Calculated properties

GGA-PBEsol gives Nb5Cu (P4/mmm) a K<sub>0</sub> of 182 GPa. r²SCAN predicts that In<sub>6</sub>TeO<sub>12</sub> (#148) has a K<sub>0</sub> of 171 GPa. r²SCAN predicts that Ni<sub>5</sub>Si<sub>2</sub> (nickel silicide) (#66) has a K<sub>0</sub> of 220 GPa. r²SCAN predicts that YNi<sub>2</sub>Ge<sub>2</sub> (yttrium nickel germanide) (#139) has a K<sub>0</sub> of 129 GPa. r2SCAN+U+rVV10 gives MnGe<sub>2</sub>Se<sub>4</sub> (#12) a K<sub>0</sub> of 31 GPa. r²SCAN predicts that ZnGa5O8 (F-43m) has a K<sub>0</sub> of 189 GPa. r²SCAN gives V3Cr3Si2 (R32) a K<sub>0</sub> of 239 GPa. r²SCAN gives orthorhombic palladium disulfide a K<sub>0</sub> of 40 GPa. r2SCAN+rVV10 gives Cu<sub>2</sub>CdSiTeSe<sub>3</sub> (#8) a K<sub>0</sub> of 66 GPa. r²SCAN gives the Ni-Pt compound Ni<sub>7</sub>Pt<sub>4</sub> (#2) a K<sub>0</sub> of 213 GPa. r²SCAN predicts that the Cu-Zn compound CuZn<sub>3</sub> (#156) has a K<sub>0</sub> of 112 GPa. r²SCAN gives HgNi<sub>2</sub>Se<sub>3</sub> (mercury nickel selenide) (#164) a K<sub>0</sub> of 58 GPa. r2SCAN+rVV10 gives the Ta-Pd-Pt compound TaPdPt<sub>2</sub> (#59) a K<sub>0</sub> of 278 GPa. r²SCAN gives Pb7Ti8SiO24 (Cm) a K<sub>0</sub> of 69 GPa. r²SCAN predicts that Rh2SnGe (P21/c) has a K<sub>0</sub> of 153 GPa. r²SCAN predicts that the Ca-Ac-Al compound CaAcAl (#194) has a K<sub>0</sub> of 36 GPa. r²SCAN gives Sr<sub>2</sub>ScCrAsO<sub>3</sub> (#129) a K<sub>0</sub> of 89 GPa. r²SCAN gives YCu<sub>6</sub>O<sub>8</sub>I (#225) a K<sub>0</sub> of 155 GPa. r2SCAN+rVV10 predicts that rutile tin dioxide (#136) has a K<sub>0</sub> of 213 GPa. In the lab, SnO2 (P42/mnm) shows a bulk modulus of 205 GPa. r²SCAN predicts that the Zr-Ta-Fe compound Zr<sub>3</sub>TaFe<sub>8</sub> (#160) has a K<sub>0</sub> of 149 GPa. r2SCAN+U gives Rb<sub>16</sub>Fe<sub>15</sub>PdF<sub>48</sub> (rubidium iron palladium fluoride) (#69) a K<sub>0</sub> of 73 GPa. r²SCAN gives the Fe-Co-Al compound Fe<sub>3</sub>CoAl (#166) a K<sub>0</sub> of 159 GPa. r²SCAN gives Li<sub>24</sub>AgNb<sub>7</sub>O<sub>32</sub> (lithium silver niobium oxide) (#160) a K<sub>0</sub> of 101 GPa. r²SCAN gives the Fe-Ni-Ga compound Fe<sub>2</sub>Ni<sub>2</sub>Ga (#166) a K<sub>0</sub> of 177 GPa.